First-principles data

crystal & symmetry & system & method & remark & migration volume (positive if pressure raises the barrier) [Å³] & lowest slope of migration energy vs. tensile biaxial strain in the (001) plane among hop orientations [meV/%] & dE_m/dε for in-plane biaxial strain, (001) plane (ε > 0 in tension, max. over orientations) [meV/%] & smallest signed change in migration barrier per unit tensile strain over all orientations, uniaxial stress along [110] [meV/%] & upper limit over orientations of the slope of hopping barrier versus tensile strain, uniaxial loading along [110] [meV/%] \\
\hline
zinc-blende InP & F-43m & Be migration by the vacancy mechanism, path: the lowest for long-range travel, on In's site, paired with a vacancy of In, charge -4 & r²SCAN & the pair may not be bound; this method missed its lab check & 8.8 & -58 & 13 & -47 & 37 \\